monoclinic HfO<sub>2</sub> (space group P2<sub>1</sub>/c), C<sub>O</sub>–Nb<sub>Hf</sub> center
functional: HSE06
remark: C_O–Nb_Hf(+7) may not be converged; the host may rearrange around C_O(+6); C_O(+6) may not be converged
complex binding energy (> 0 is attractive) for Fermi level at the host's own trapped hole's level: -1.07 eV

2H-WSe<sub>2</sub>, Mo<sub>W</sub>–Vac<sub>W</sub> center
functional: r²SCAN
complex binding energy (> 0 is attractive) for (Mo<sub>W</sub>-Vac<sub>W</sub>)<sup>0</sup> from Mo<sub>W</sub><sup>0</sup> + Vac<sub>W</sub><sup>0</sup>: -0.04 eV
complex binding energy (> 0 is attractive) for (Mo<sub>W</sub>-Vac<sub>W</sub>)<sup>-1</sup> from Mo<sub>W</sub><sup>0</sup> + Vac<sub>W</sub><sup>-1</sup>: -0.01 eV
complex binding energy (> 0 is attractive) for (Mo<sub>W</sub>-Vac<sub>W</sub>)<sup>-2</sup> from Mo<sub>W</sub><sup>0</sup> + Vac<sub>W</sub><sup>-2</sup>: 0.02 eV
complex binding energy (> 0 is attractive) for (Mo<sub>W</sub>-Vac<sub>W</sub>)<sup>-3</sup> from Mo<sub>W</sub><sup>0</sup> + Vac<sub>W</sub><sup>-3</sup>: 0.07 eV